Computed values

crystal	space group	case	method	remark	loss of lattice thermal conductivity (LTC) at room temperature [%]	defect-induced thermal resistivity at room temperature [m K/kW]
corundum (alumina)	-	N_i, q = -3, defect density 1×10²⁰ cm⁻³, without phonon-carrier scattering, orientational average	HSE06 (partly with r2SCAN force constants) + T-matrix and Boltzmann transport	the same calculation in r2SCAN missed its lab check on dopants that give free carriers; the defect's scattering is probably a little low	28	10
4H-SiC	P63mc	Li on Si's site, 4H polytype, quasi-cubic (k) Si site, charge -3, no free-carrier scattering, 1e20 defects/cm³, averaged over directions	HSE06 (partly with r2SCAN force constants) + T-matrix and Boltzmann transport	the same calculation in r2SCAN missed its lab check on dopants that give free carriers; the defect's scattering is probably a little low	37	1.3
wurtzite aluminum nitride	P6_3mc, no. 186	Pb_Al, q = -1, defect density 1×10²⁰ cm⁻³, without phonon-carrier scattering, orientational average	HSE06 (partly with r2SCAN force constants) + T-matrix and Boltzmann transport	the same calculation in r2SCAN missed its lab check on dopants that give free carriers; the defect's scattering is probably a little low	73	8.0
zinc-blende gallium arsenide	-	Y_Ga, with 1 × 10²⁰ cm⁻³ of charge-neutral defects	PBEsol (partly with r2SCAN force constants) + T-matrix and Boltzmann transport	the same calculation in r2SCAN missed its lab check; from a small supercell, whose images affect the defect strongly	51	29